At the r²SCAN+rVV10 level, the reaction O-H* + MoO2Cl2 → O-MoO2Cl* + HCl at a full inhibitor layer of bis(dimethylamino)dimethylsilane (bound by SiMe2(NMe2)2 + H* → SiC4H12N* + C2H7N; 1.7 per nm²) on a-HfO₂ slab with 6.7 surface OH per nm² (1.19 nm² cell) (remark: not checked against measurements; a structure isn't fully relaxed; one patch of a glass that a learned potential made) shows a reaction energy from the separated reactants to the adsorbed products of -0.92 eV.

At the optB88-vdW//r²SCAN+rVV10 level, the reaction [C6H5FN]* + Ru(tmm)(CO)3 → [C6H5FN]Ru(tmm)(CO)2* + CO (Ru(tmm)(CO)3 = tricarbonyl(trimethylenemethane)ruthenium) at a full inhibitor layer of FC6H4NH2 (bound by FC6H4NH2 → C6H5NF* + ½ H2; 2.5 per nm²) on clean ruthenium (0001) surface (1.57 nm² cell) (remark: not checked against measurements) shows a reaction energy from the separated reactants to the adsorbed products of -1.26 eV and a net reaction energy with reactants and products at infinite separation of 0.54 eV.